First-principles data

With DFT-PBEsol, we obtain for CdZnS₂ (space group P4̄m2) (remark: doubtful) a κ_L,c(300 K) of 13.29 W/m-K.
Calculations on wurtzite zinc sulfide (space group P6₃mc) with DFT-PBEsol (remark: doubtful) yield a κ_L,c(300 K) of 42.97 W/m-K and a mean phonon thermal conductivity κ_ph at 300 K, excluding phonon-isotope scattering of 49.45 W/m-K. Measurements on ZnS (zincblende, F-43m) find a thermal conductivity of 0.26 W/(cm K) (300 K).
With DFT-PBEsol, we obtain for AlBN2 (space group R3m) (-0.5% uniaxial strain along [0001]) (remark: doubtful) a κ_L,c(300 K) of 39.47 W/m-K.
Calculations on RbBiS₂ (space group R3̄m) with DFT-PBEsol (remark: doubtful) yield a κ_L,c(300 K) of 1.416 W/m-K.
With DFT-PBEsol, we obtain for sodium indate (space group R3̄m) (+0.5% [0001] uniaxial strain) (remark: doubtful) a κ_L,c(300 K) of 4.482 W/m-K.
With DFT-PBEsol, we obtain for LiPN2 (space group I-42d) (at 20 GPa) (remark: doubtful) a κ_L,c(300 K) of 88.94 W/m-K.
With DFT-PBEsol, we obtain for Sc₂GaN₃ (space group P3̄m1) (remark: doubtful) a κ_L,c(300 K) of 7.827 W/m-K.
With DFT-PBEsol, we obtain for wurtzite MgSe (space group P63mc) (at 6 GPa) (remark: doubtful) a κ_L,c(300 K) of 5.353 W/m-K.